DFT results

With GGA-PBEsol, we obtain for chalcopyrite zinc tin diphosphide a wavenumber of the lowest-lying optical phonon at the Brillouin zone centre (negative if imaginary) of 80.23 cm-1.

Calculations on potassium aluminum zirconium oxide (KAlZr2O6) (space group P4/mmm) with MACE-MPA-0 (machine-learned potential) yield a wavenumber of the lowest-lying optical phonon at the Brillouin zone centre (negative if imaginary) of -321.5 cm-1.

With GGA-PBE, we obtain for AgCoAl intermetallic (space group I4mm) (+4.5% biaxial strain parallel to (001)) a wavenumber of the lowest-lying optical phonon at the Brillouin zone centre (negative if imaginary) of 128.4 cm-1.

Calculations on ordered InP0.5As0.5 (space group P-4m2) (+0.75% biaxial strain parallel to (001)) with PET-OMat-S (machine-learned potential) yield a wavenumber of the lowest-lying optical phonon at the Brillouin zone centre (negative if imaginary) of 59.82 cm-1.

With DFT-LDA, we obtain for ordered AlTe0.5Se0.5 (space group R3m) a wavenumber of the lowest-lying optical phonon at the Brillouin zone centre (negative if imaginary) of 54.65 cm-1.

With GGA-PBE, we obtain for orthorhombic tridymite (silicon(IV) oxide) (space group C222_1) (-1.2% biaxial strain parallel to (001)) a wavenumber of the lowest-lying optical phonon at the Brillouin zone centre (negative if imaginary) of 50.83 cm-1, a direction-averaged optical dielectric constant of 2.216 and an orientationally averaged refractive index in the long-wavelength limit of 1.489. Measurements on unstrained SiO2 (amorphous) find a refractive index of 1.46 (infrared). Measurements on unstrained SiO2 (phase not stated) find an electronic permittivity of 2.3 (square of refractive index).

Calculations on hexagonal zinc telluride (space group P6_3mc) with GGA-PBEsol yield a wavenumber of the lowest-lying optical phonon at the Brillouin zone centre (negative if imaginary) of 44.15 cm-1.

Calculations on CuAu-I ordered In0.5Ga0.5As (+3% strain along [110], no Poisson relaxation) with GGA-PBEsol yield a wavenumber of the lowest-lying optical phonon at the Brillouin zone centre (negative if imaginary) of 60.10 cm-1.

With PET-OMat-S (machine-learned potential), we obtain for Cr2Nb3N5 (space group P-6m2) a wavenumber of the lowest-lying optical phonon at the Brillouin zone centre (negative if imaginary) of 92.82 cm-1.

Calculations on magnesium lanthanum tantalum nitride (Mg2LaTaN4) (space group I-4m2) with PET-OMat-S (machine-learned potential) yield a wavenumber of the lowest-lying optical phonon at the Brillouin zone centre (negative if imaginary) of -222.9 cm-1.

With SevenNet-0+D3(BJ) (machine-learned potential), we obtain for H12CuPbN2O6 (space group P-1) a wavenumber of the lowest-lying optical phonon at the Brillouin zone centre (negative if imaginary) of 77.12 cm-1.

Calculations on GaIn2As2Sb (space group P-3m1) (-2.4% biaxial strain parallel to (0001)) with r2SCAN meta-GGA yield a wavenumber of the lowest-lying optical phonon at the Brillouin zone centre (negative if imaginary) of 61.51 cm-1.

With MACE-MPA-0 (machine-learned potential), we obtain for La2PN (space group P4/mmm) a wavenumber of the lowest-lying optical phonon at the Brillouin zone centre (negative if imaginary) of -196.6 cm-1.

Calculations on AlB2P2Sb (space group P3m1) with GGA-PBE yield a wavenumber of the lowest-lying optical phonon at the Brillouin zone centre (negative if imaginary) of 96.79 cm-1.

With PET-MAD-S 1.6 (machine-learned potential), we obtain for rutile TiO2 (space group P42/mnm) a wavenumber of the lowest-lying optical phonon at the Brillouin zone centre (negative if imaginary) of -112.6 cm-1.

With MACE-MPA-0 (machine-learned potential), we obtain for hafnium titanium vanadium nitride (HfTiV2N4) (space group P2/m) a wavenumber of the lowest-lying optical phonon at the Brillouin zone centre (negative if imaginary) of -78.03 cm-1.